Crystal; System; Theory; Remark; Lowest eigenvalue of the elastic dipole tensor in charge state 0 (positive for lattice expansion) [eV]; Middle principal value of the elastic dipole tensor Pij at q = 0 (positive = expands the crystal) [eV]; Maximum eigenvalue of the elastic dipole tensor Pij for q = 0 (positive = expansive) [eV]
corundum (Al2O3); Ca-for-Al substitution paired with a Ca-for-Al substitution, most favourable atomic arrangement for each defect charge; hybrid DFT (HSE06); not checked against measurements; 30.8; 40.7; 51.6